RbHS(11-20) (R3m), d_slab = 10.3 Å | PET-OMat-S (machine-learned potential) | surface energy γ: 0.16 J/m2
Al₂Ag₄La, film with its surfaces parallel to the (100) planes, slab thickness of about 10 Å, indexed in the ordered cell, Ag atoms nearest the surface replaced with Au | MS-B86bl (remark: doubtful) | DOS within ~0.2 eV of EF: 0.516 states/eV per atom
V₂Te₃ (R-3c), neutral vanadium on the Te site, supercell size: 30 atoms, chemical potential limit: Te-rich | PBEsol | formation energy E_f: 4.45 eV
ordered InCl₀.₆I₀.₄(010) (C2/m), d_slab = 4.8 Å | HSE06 | CBM depth below vacuum: 2.31 eV
Ru₄VGe₃(100) (I4/mmm), d_slab = 6.3 Å | PET-OMat-S (machine-learned potential) | surface energy γ: 1.37 J/m2
Al₄InAu₃Ca₂ (P-4m2), neutral N at an interstitial site, 30-atom host supercell | r2SCAN | maximum change in position of a host atom: 0.422 Å
RhIr₃, film with its surfaces parallel to the (0001) planes, ~11 Å thick, outermost Ir replaced by Cu | LDA | vacuum work function: 5.01 eV
Al₂MgSe₄, In substitutional on Al in a sheet, 1 in every 8 substituted | HSE06 | theoretical widest gap in the density of states around EF: 2.042 eV | theoretical highest occupied to lowest unoccupied eigenvalue gap: 2.042 eV
Mo₅W₂Nb (I4/mmm), neutral Mo on the Nb site, 32 atoms per supercell, pure elements as reference | r2SCAN | formation energy E_f: 0.45 eV
Cu₂Ru₆Ti₇Ta (Pmmm), middle impurity pair | HSE06 | DOS within ~0.4 eV of EF: 0.359 states/eV per atom
CdNa₂Br₄ (Cmmm), neutral vacancy on the Na sublattice, 28-atom host supercell | mBEEF | theoretical widest gap in the density of states around EF: 3.906 eV | theoretical highest occupied to lowest unoccupied eigenvalue gap: 0.000 eV
CuAgSr(11-20) (P-6m2), d_slab = 13.4 Å | HSE06 | DOS within ~0.2 eV of EF: 0.326 states/eV per atom
AlGaPdLa(11-20) (R3m), d_slab = 4.2 Å | PET-OMAD-S (machine-learned potential) | surface energy γ: 1.20 J/m2
ordered GeTe₀.₂₅Se₀.₇₅ (Pm-3m) | rev-vdW-DF2 | Hill-averaged shear modulus GH: 44.59 GPa | Young's modulus E in the Hill approximation: 106.5 GPa | highest Γ-point phonon frequency of the simulation cell: 120.6 cm⁻¹ | polycrystalline Poisson's ratio ν (Hill average): 0.194 | longitudinal wave speed cL in a polycrystal: 4.503 km s⁻¹ | vt (polycrystal): 2.775 km s⁻¹
IrNb₈(010) (Fmmm), d_slab = 9.7 Å | r2SCAN+SOC (remark: doubtful: it includes the strain energy of another functional's geometry) | surface energy γ: 2.80 J/m2
TiTaMoRh (F-43m) | PET-OMAD-S (machine-learned potential) | Hill-averaged shear modulus GH: 93.86 GPa | Young's modulus E in the Hill approximation: 244.6 GPa | C11: 355.0 GPa | C12: 133.1 GPa | C44: 83.91 GPa | polycrystalline Poisson's ratio ν (Hill average): 0.303
NiRhLaSi₂ (I-4m2), Al substitutional on Ni, 1 in every 5 substituted | r2SCAN | DOS within ~0.4 eV of EF: 0.660 states/eV per atom
Mg2Pt5Au (Pbam), neutral Mg-on-Pt antisite (site 2 of 3), 32-atom cell | r2SCAN | DOS within ~0.4 eV of EF: 0.639 states/eV per atom
Ni₂TiSc (P4/mmm) | PBEsol | Debye characteristic temperature from elastic data: 369.5 K
ordered In₀.₂₅Ga₀.₇₅Se, 2D slab | HSE06 | theoretical widest gap in the density of states around EF: 2.586 eV | theoretical highest occupied to lowest unoccupied eigenvalue gap: 2.586 eV
ordered Ga₀.₂₅Al₀.₇₅As (P3m1) | MS1 | theoretical widest gap in the density of states around EF: 1.405 eV | theoretical highest occupied to lowest unoccupied eigenvalue gap: 1.405 eV [observed: Ga0.25Al0.75As (alloy, F-43m): band gap 2.0 eV (300 K, indirect, Schottky barrier photoresponse)]
La₂GdO₃(10-10) (P-3m1), d_slab = 9.2 Å | HSE06 (remark: doubtful: it includes the strain energy of another functional's geometry) | surface energy γ: 0.97 J/m2
CrPt5 (Cmmm), (010) surface, 17.5 Å film | MS-PBEl | DOS within ~0.2 eV of EF: 1.175 states/eV per atom | DOS spin polarization near EF: 33.19 % | highest spin moment of any atom: 2.880 Bohr magnetons
InAu₃Mg₄(10-10) (R-3m), d_slab = 6.8 Å | HSE06 (remark: doubtful: the cells may differ in a second way, such as a distortion that only some of them made, so their differences needn't come from the stated change) | DOS within ~0.2 eV of EF: 0.312 states/eV per atom
Zn₂Ni₆Ge (P-62m) | r2SCAN | volume per atom: 11.4 Å3/atom
scheelite-type BaMoO4 (I41/a), Sn substituting for Mo, 1 in 8 | PBEsol | theoretical widest gap in the density of states around EF: 3.615 eV | theoretical highest occupied to lowest unoccupied eigenvalue gap: 0.000 eV [observed: undoped BaMoO4 (scheelite, I41/a): optical gap 4.3 eV (powder, solid-state synthesis at 900 C, crystallite size 154 nm, UV-Vis absorption)]
CsRbCdNiF6 (F-43m) | PBEsol (remark: not the ground state) | volume per atom: 15.5 Å3/atom
Zr₈N₃O₂(100) (C2/m), d_slab = 15.6 Å | WC (remark: doubtful: it includes the strain energy of another functional's geometry) | surface energy γ: 1.96 J/m2
GaNbZr(100) (P4/nmm), d_slab = 5.7 Å | r2SCAN+D3(BJ)-ATM | surface energy γ: 2.47 J/m2
AuCu2Zn (P4/mmm), neutral Au-on-Cu antisite, 32-atom cell | HSE06 | DOS within ~0.4 eV of EF: 0.242 states/eV per atom
ordered Ga₀.₆Al₀.₄As (C2/m) | LDA (remark: doubtful: it includes the strain energy of another functional's geometry) | ΔEf: -0.14 eV per atom
HfAsP (P4/nmm), Sc substituting for Hf, 1 in 8 | r2SCAN | DOS within ~0.4 eV of EF: 0.313 states/eV per atom